Formula  System  Method  Result
the second intermediate in the aqueous cleavage of the Si-O bond of Si(CH3)(OH)2-OSiH3 (a cluster model of a low-k organosilicate) by H2F3⁻  3 further explicit waters, etchant at 1 mol/L, associative path; at this point: adduct  ωB97M-V/SMD//B3LYP-D4  Si-O Wiberg bond order (bond to the leaving group) 0.68; IAO net charge q(Si) of the central atom 1.81 e; IAO-derived partial atomic charge on the O being displaced -1.02 e; Si–F Wiberg index for the newly created bond 0.47
second intermediate in the aqueous cleavage of the Si-O bond of Si(CH2SiH3)(OH)2-OSiH3 (a cluster model of a low-k film or a silane's monolayer) by HF with H3O⁺  3 further explicit waters, etchant at 1 mol/L, its parts already together, associative path; at this point: adduct  ωB97M-V/SMD//B3LYP-D4  Si-O Wiberg bond order (bond to the leaving group) 0.69; IAO net charge q(Si) of the central atom 1.83 e; IAO-derived partial atomic charge on the O being displaced -1.02 e; Si–F Wiberg index for the newly created bond 0.51
first intermediate in the aqueous cleavage of the Si-O bond of SiF3-OSiH3 (a cluster model of SiO2) by water (helped by ethylenediamine)  3 further explicit waters, etchant at 1 mol/L, associative path; at this point: adduct  ωB97M-V/SMD//B3LYP-D4  Si-O Wiberg bond order (bond to the leaving group) 0.69; IAO net charge q(Si) of the central atom 1.97 e; IAO-derived partial atomic charge on the O being displaced -1.03 e
first intermediate in the aqueous cleavage of the Si-O bond of Si(OH)F2-OSiH3 (a cluster model of SiO2) by water  3 further explicit waters, in pure water, associative path; at this point: adduct  ωB97M-V/SMD//B3LYP-D4  Si-O Wiberg bond order (bond to the leaving group) 0.69; IAO net charge q(Si) of the central atom 1.98 e; IAO-derived partial atomic charge on the O being displaced -1.03 e
second intermediate in the aqueous cleavage of the Si-O bond of Si(OH)3-OSn(OH)3 (a cluster model of a silicate of Sn) by HF with H3O⁺  3 further explicit waters, etchant at 1 mol/L, its parts already together, associative path; at this point: adduct  ωB97M-V/SMD//B3LYP-D4  Si-O Wiberg bond order (bond to the leaving group) 0.44; IAO net charge q(Si) of the central atom 1.93 e; IAO-derived partial atomic charge on the O being displaced -0.84 e; Si–F Wiberg index for the newly created bond 0.52
second activated complex formed when an aqueous OH⁻ ion cleaves the silicon–oxygen bond of the SiO2 model compound Si(OH)3-OSiH3  4 further explicit waters, etchant at 1 mol/L, associative path; at this point: Si-O breaks  ωB97M-V/SMD//B3LYP-D4  Si-O Wiberg bond order (bond to the leaving group) 0.26; IAO net charge q(Si) of the central atom 1.88 e; IAO-derived partial atomic charge on the O being displaced -1.03 e
second intermediate in the aqueous cleavage of the Si-O bond of Si(OH)3-OGa(OH)2(H2O) (a cluster model of a silicate of Ga) by HF  3 further explicit waters, etchant at 1 mol/L, associative path; at this point: adduct  ωB97M-V/SMD//B3LYP-D4  Si-O Wiberg bond order (bond to the leaving group) 0.45; IAO net charge q(Si) of the central atom 1.93 e; IAO-derived partial atomic charge on the O being displaced -0.84 e; Si–F Wiberg index for the newly created bond 0.50
fourth transition state in the aqueous cleavage of the Si-O bond of Si(NH2)2(OH)-OSiH3 (a cluster model of silicon oxynitride) by HF  3 further explicit waters, etchant at 1 mol/L, associative path; at this point: Si-F forms  ωB97M-V/SMD//B3LYP-D4  Si-O Wiberg bond order (bond to the leaving group) 0.67; IAO net charge q(Si) of the central atom 1.85 e; IAO-derived partial atomic charge on the O being displaced -1.02 e; bond order (Wiberg) of the nascent Si–F bond 0.12
second intermediate in the aqueous cleavage of the Si-O bond of SiF3-OB(OH)3⁻ (a cluster model of borosilicate glass) by acid hydrolysis with H3O⁺  3 further explicit waters, etchant at 1 mol/L, associative path; at this point: adduct  ωB97M-V/SMD//B3LYP-D4  Si-O Wiberg bond order (bond to the leaving group) 0.70; IAO net charge q(Si) of the central atom 2.00 e; IAO-derived partial atomic charge on the O being displaced -0.89 e
transition state 1 in the aqueous-phase Si–O scission of the SiO2 model cluster SiF3-OSiH3 by HF  3 further explicit waters, etchant at 1 mol/L, associative path; at this point: Si-F forms and 2 H transfers  ωB97M-V/SMD//B3LYP-D4  Si-O Wiberg bond order (bond to the leaving group) 0.79; IAO net charge q(Si) of the central atom 2.10 e; IAO-derived partial atomic charge on the O being displaced -1.02 e; bond order (Wiberg) of the nascent Si–F bond 0.14
second transition state in the aqueous cleavage of the Si-O bond of Si(OH)3-OHf(OH)3 (a cluster model of a silicate of Hf) by F⁻  3 further explicit waters, etchant at 1 mol/L, associative path; at this point: Si-O breaks  ωB97M-V/SMD//B3LYP-D4  Si-O Wiberg bond order (bond to the leaving group) 0.24; IAO net charge q(Si) of the central atom 1.92 e; IAO-derived partial atomic charge on the O being displaced -0.84 e
second transition state in the aqueous cleavage of the Si-O bond of Si(CH3)(OH)2-OSiH3 (a cluster model of a low-k organosilicate) by two HF  3 further explicit waters, etchant at 1 mol/L, its parts already together, associative path; at this point: 3 H transfers  ωB97M-V/SMD//B3LYP-D4  Si-O Wiberg bond order (bond to the leaving group) 0.41; IAO net charge q(Si) of the central atom 1.82 e; IAO-derived partial atomic charge on the O being displaced -0.93 e
the first intermediate in the aqueous cleavage of the Si-O bond of Si(OH)3-OGe(OH)3 (a cluster model of SiGe's oxide) by acid hydrolysis with H3O⁺  3 further explicit waters, etchant at 1 mol/L, associative path; at this point: adduct  ωB97M-V/SMD//B3LYP-D4  Si-O Wiberg bond order (bond to the leaving group) 0.48; IAO net charge q(Si) of the central atom 1.90 e; IAO-derived partial atomic charge on the O being displaced -0.83 e
second transition state in the aqueous cleavage of the Si-O bond of SiF3-OSiH3 (a cluster model of SiO2) by two HF  3 further explicit waters, etchant at 1 mol/L, its parts already together, associative path; at this point: Si-F forms and 2 H transfers  ωB97M-V/SMD//B3LYP-D4  Si-O Wiberg bond order (bond to the leaving group) 0.53; IAO net charge q(Si) of the central atom 2.00 e; IAO-derived partial atomic charge on the O being displaced -0.97 e; bond order (Wiberg) of the nascent Si–F bond 0.29
the first transition state in the aqueous cleavage of the Si-O bond of Si(OSiH3)(OH)2-OSiH3 (a cluster model of SiO2) by H3PO4  3 further explicit waters, etchant at 1 mol/L, associative path; at this point: Si-O forms and H transfer  ωB97M-V/SMD//B3LYP-D4  Si-O Wiberg bond order (bond to the leaving group) 0.71; IAO net charge q(Si) of the central atom 1.91 e; IAO-derived partial atomic charge on the O being displaced -1.01 e; bond order (Wiberg) of the nascent Si–O bond 0.21
second intermediate species formed as HF splits the silicon–oxygen bond of Si(OSiH3)3-OH (a cluster mimicking SiO2) in aqueous solution  3 further explicit waters, etchant at 1 mol/L, associative path; at this point: adduct  ωB97M-V/SMD//B3LYP-D4  Si-O Wiberg bond order (bond to the leaving group) 0.41; IAO net charge q(Si) of the central atom 1.91 e; IAO-derived partial atomic charge on the O being displaced -0.71 e; Si–F Wiberg index for the newly created bond 0.48
first intermediate (INT1) of the Si(OH)F2-OSiH3 + HF2⁻ reaction in water (Si–O bond cleavage, cluster model of SiO2)  2 further explicit waters, etchant at 1 mol/L, associative path; at this point: adduct  ωB97M-V/SMD//B3LYP-D4  Si-O Wiberg bond order (bond to the leaving group) 0.68; IAO net charge q(Si) of the central atom 2.00 e; IAO-derived partial atomic charge on the O being displaced -1.03 e
second transition state in the aqueous cleavage of the Si-O bond of Si(OH)3-OH by F⁻ with NH4⁺  3 further explicit waters, etchant at 1 mol/L, its parts already together, associative path; at this point: Si-O breaks and H transfer  ωB97M-V/SMD//B3LYP-D4  Si-O Wiberg bond order (bond to the leaving group) 0.17; IAO net charge q(Si) of the central atom 1.96 e; IAO-derived partial atomic charge on the O being displaced -0.75 e
fourth transition state in the aqueous cleavage of the Si-O bond of Si(OH)F2-OH by F⁻  3 further explicit waters, etchant at 1 mol/L, associative path; at this point: Si-O breaks  ωB97M-V/SMD//B3LYP-D4  Si-O Wiberg bond order (bond to the leaving group) 0.15; IAO net charge q(Si) of the central atom 1.97 e; IAO-derived partial atomic charge on the O being displaced -0.77 e
intermediate in the aqueous cleavage of the Si-O bond of SiH(OSiH3)2-OSiH3 (a cluster model of hydrogen silsesquioxane) by F⁻  3 further explicit waters, etchant at 1 mol/L, associative path; at this point: adduct  ωB97M-V/SMD//B3LYP-D4  Si-O Wiberg bond order (bond to the leaving group) 0.51; IAO net charge q(Si) of the central atom 1.64 e; IAO-derived partial atomic charge on the O being displaced -1.01 e; Si–F Wiberg index for the newly created bond 0.43
the intermediate in the aqueous cleavage of the Si-O bond of Si(OSiH3)2(SiH3)-OSiH3 (a cluster model of silicon's native oxide) by water  3 further explicit waters, in pure water, associative path; at this point: adduct  ωB97M-V/SMD//B3LYP-D4  Si-O Wiberg bond order (bond to the leaving group) 0.44; IAO net charge q(Si) of the central atom 1.50 e; IAO-derived partial atomic charge on the O being displaced -0.98 e
TS2 for cleavage of the Si–O bond of the SiO2 model cluster Si(OSiH3)2(OH)-OSiH3 by H3PO4 in water  3 further explicit waters, etchant at 1 mol/L, associative path; at this point: Si-O breaks  ωB97M-V/SMD//B3LYP-D4  Si-O Wiberg bond order (bond to the leaving group) 0.23; IAO net charge q(Si) of the central atom 1.89 e; IAO-derived partial atomic charge on the O being displaced -0.86 e
second intermediate in the aqueous cleavage of the Si-O bond of Si(OH)2F-OSiH3 (a cluster model of SiO2) by water (helped by NH4⁺)  3 further explicit waters, etchant at 1 mol/L, associative path; at this point: adduct  ωB97M-V/SMD//B3LYP-D4  Si-O Wiberg bond order (bond to the leaving group) 0.63; IAO net charge q(Si) of the central atom 1.91 e; IAO-derived partial atomic charge on the O being displaced -1.01 e
fourth transition state in the aqueous cleavage of the Si-O bond of Si(OSiH3)2F-OSiH3 (a cluster model of SiO2) by water (helped by NH4⁺)  3 further explicit waters, etchant at 1 mol/L, associative path; at this point: Si-O breaks  ωB97M-V/SMD//B3LYP-D4  Si-O Wiberg bond order (bond to the leaving group) 0.21; IAO net charge q(Si) of the central atom 1.94 e; IAO-derived partial atomic charge on the O being displaced -0.87 e